TS-2 of aqueous OH⁻ attack, with N(CH3)4⁺, cleaving the Si–N bond in Si(CH2SiH3)(OH)2-NHSiH3, a SiCN cluster model, 3 further explicit waters, etchant at 1 mol/L, its parts already together, associative path; at this point: H transfer
functional: B3LYP-D4/C-PCM
Si-N distance (bond to the leaving group): 1.944 Å
magnitude of the imaginary frequency: 1059 cm-1

bilayer of a-Al2O3 on top of a-InGaZnO4, added F atom (bonded to 1 Al at 1.76 Å and 1 In at 2.34 Å with an angle of 121°; 0.7 Å into the amorphous InGaZnO4 from the interface) at an O vacancy with added H and F (charge +2; 0.6 Å into the amorphous InGaZnO4 from the interface) in a stack
functional: HSE06 ΔSCF
remark: atoms' shifts narrowly missed their lab check; one small model of the interface; includes a wider rearrangement of the stack; an unsure alignment
core-level F 1s binding energy (from the valence band maximum of amorphous InGaZnO4, calibrated to one measured line): 683.51 eV

zinc-blende GeSi (F-43m), W on Ge's site, ordered model, charge -2, no free-carrier scattering, 1e20 defects/cm³, 300 K, relaxation-time approximation
functional: r²SCAN + T-matrix and Boltzmann transport
remark: this method missed its lab check on dopants that give free carriers; the real, disordered material conducts heat much less well
phonon frequency (below which 50% of the heat is carried): 1.4 THz
phonon mean free path (below which 50% of the heat is carried): 550 nm

amorphous mixed oxide of indium, gallium and zinc in the atomic proportions 2:1:3, Ga atom (neighbours O at 1.82, 1.85, 1.85 and 1.90 Å; nearest metal Zn at 2.89 Å; 4.85 Å from the defect) at an O vacancy with one H 3.0 Å away (charge 0; as H on metal; the missing O was bonded to 2 In and 2 Zn; the metals nearest to the vacant site are In at 1.8 Å, Zn at 2.1 Å, Zn at 2.1 Å, Zn at 2.5 Å and Zn at 3.4 Å)
functional: LAK on r²SCAN geometries
remark: not checked against measurements; a learned potential made the glass; the structure isn't a minimum in HSE06; the isotropic part lacks core polarization; this form is never the stable one in HSE06
isotropic ⁶⁹Ga hyperfine coupling: 45.9 MHz
principal ⁶⁹Ga hyperfine value (smallest in size): 43.7 MHz
principal ⁶⁹Ga hyperfine value (middle in size): 44.0 MHz
principal ⁶⁹Ga hyperfine value (largest in size): 49.8 MHz

polar orthorhombic hafnium dioxide (#29), complex formed by carbon substituting for oxygen and an oxygen vacancy, charge +1, spin 1/2, on the O site with 4 Hf at a mean 2.18 Å and the O site with 4 Hf at a mean 2.18 Å, about C1 symmetry, nucleus: C with 4 Hf at 2.15 to 2.44 Å, part of the defect and with the most spin
functional: r²SCAN on HSE06 geometries
remark: this charge is never the stable one; the electron may be partly the host's own; in a test radical the isotropic part was over 25% off the all-electron value
isotropic ¹³C hyperfine coupling a: 93.4 MHz
axial ¹³C hyperfine coupling b (A∥ = a + 2b): 59.1 MHz

HfZrO4 (hafnium zirconate) (#7), complex formed by tungsten substituting for hafnium and an oxygen interstitial, polar orthorhombic phase, Hf and Zr in alternate (001) planes, charge -1, spin 1/2, about C1 symmetry, nucleus: O with 1 W at 2.10 Å, 2 Zr at 2.22 to 2.38 Å and 1 Hf at 2.31 Å, 2.1 Å from the atom with the most spin
functional: r²SCAN on HSE06 geometries
net spin on the atom (in its Voronoi cell): 0.045 electrons

free-standing slab model of the anatase (I41/amd) TiO2 (101) surface containing 6 cation layers, 2×1, bare, 1 Zn for Ti and 1 O vacancy per cell (39 Å²), dopants in the cation layer just beneath the outermost one
functional: r²SCAN+rVV10
remark: not checked against measurements; the k-mesh can miss a band edge
ionisation energy (face near the dopants): 7.12 eV
ionisation energy (far face): 7.45 eV
electron affinity (face near the dopants): 4.68 eV
electron affinity (far face): 5.01 eV
calculated band gap (counting any surface states): 2.4 eV

(OH + H)/Si(100)-(2×1) (one pair per dimer, all OH on one side of the row), N atom (in a molecule with no bond to the surface; bonded to H and 2 C; accepting an H bond from O, donating an H bond to O) of intact adsorbed HNMe2, adsorbate coverage of 0.85 per nm²
functional: HSE06 ΔSCF on r²SCAN+rVV10 geometries
remark: the surface is metastable, as it has a lower form
core-level N 1s binding energy (from the vacuum level of the adsorbate-free surface, calibrated to one measured line): 404.25 eV

wurtzite ZnO (P63mc), Ba on Zn's site, neutral, averaged over directions
functional: r²SCAN + T-matrix and Boltzmann transport
remark: this method missed its lab check; may not be converged in the phonon mesh
lattice thermal conductivity at 300 K (1e17 defects/cm³): 47.9 W/(m K)
lattice thermal conductivity at 300 K (1e18 defects/cm³): 46.7 W/(m K)
lattice thermal conductivity at 300 K (1e19 defects/cm³): 40.4 W/(m K)
lattice thermal conductivity at 300 K (1e20 defects/cm³): 25.5 W/(m K)
lattice thermal conductivity at 300 K (1e21 defects/cm³): 9.47 W/(m K)

Mo (molybdenum) (#229), cleavage along a (100) plane doped with Ru at Mo sites, Ru areal density 2.52 nm⁻², i.e. 1 per 4 in-plane primitive cells, uncharged cell, interlayer spacing 1.58 Å at the cut
functional: PBEsol on rescaled r²SCAN geometries
remark: not checked against measurements; may be of another magnetic state
relaxed work of separation (both faces together): 6.59 J/m²

amorphous In-Ga oxide (In:Ga = 2:1), Ga atom (neighbours O at 1.84, 1.89, 1.99, 2.02, 2.11 and 2.24 Å; nearest metal Ga at 2.90 Å; 2.59 Å from the defect) at interstitial H (charge +1; as a hydroxyl; nearest metals Ga at 2.6 Å, In at 2.7 Å, In at 2.8 Å, In at 2.8 Å and Ga at 3.1 Å)
functional: r²SCAN ΔSCF
remark: not checked against measurements; a learned potential made the glass; without the cell's charged background, about 0.2 eV higher per unit of positive charge
core-level Ga 2p binding-energy shift (relative to its element's mean in the defect-free film): 0.17 eV

amorphous SiO2 with 4.1 OH per nm², band of the Si-O stretch of OH bonded to Si (mixed with the motion of the slab's own bonds; the lower in wavenumber of 2 such; 4 modes per cell) at the reacting site before the step O-H* + O-Ru(C5H5)* → (O)2Ru* + CpH (earlier: RuCp2 binds at O-H and loses Cp as CpH), 1.5 nm² cell
functional: DFT (PBEsol)
remark: not checked against measurements; one small patch, and a learned potential made the glass
infrared intensity (per cell, field normal to the surface): 91 km/mol

A-lanthanum(III) oxide, titanium substituting for lanthanum, net magnetization 0 μB (q = -1), 1 μB (q = -2)
functional: HSE06 hybrid DFT
remark: the spin is unsure
transition level above valence band (-1/-2): 4.83 eV
transition level below conduction band (-1/-2): 0.41 eV

free-standing HfO2 slab (parent phase: tetragonal P42/nmc, orientation: (101), cation layers: 6), indexed on a 3.6 × 3.6 × 5.2 Å cell, with 2 H2O taken up on each face, doped with 1 Al for Hf and 1 interstitial H per 45 Å² cell, dopants in the second cation layer at the face with the lower vacuum level before doping
functional: LDA on r²SCAN+rVV10 geometries
remark: the same calculation in r2SCAN+rVV10 missed its lab check; the doped film is only metastable; the doped film is only metastable with the dopants in the middle
segregation energy from the film's middle (negative if favorable): -0.229 eV per Al

the aqueous oxidation of the Ge-Ge bond of GeH3-GeH3 (a cluster model of germanium) by ClO⁻, 3 further explicit waters, etchant at 1 mol/L, one-step oxidation
functional: ωB97M-V/SMD//B3LYP-D4
remark: this method missed its lab check
Gibbs energy of the reactant complex relative to the separated reactants (25 °C): 32.1 kJ/mol
Gibbs energy of the transition state relative to the separated reactants (2 Ge-O bonds form, Ge-Ge breaks and O-Cl breaks, 25 °C): 129.7 kJ/mol
Gibbs energy of the product complex relative to the separated reactants (25 °C): -311.2 kJ/mol

theta-aluminium oxide, complex formed by silicon substituting for aluminum and silicon substituting for aluminum, charge +1, spin 1/2, on the Al site with 4 O at a mean 1.77 Å and the Al site with 4 O at a mean 1.77 Å, about Cs symmetry, nucleus: O with 1 Si at 1.67 Å and 2 Al at 1.92 Å, 1.67 Å from the atom with the most spin, mean of 2 alike
functional: HSE06 hybrid DFT
remark: this charge is never the stable one
principal ¹⁷O hyperfine value (smallest in size): -62.9 MHz
principal ¹⁷O hyperfine value (middle in size): -63.4 MHz
principal ¹⁷O hyperfine value (largest in size): -84.9 MHz
core-polarization part of the isotropic ¹⁷O hyperfine coupling: 4.42 MHz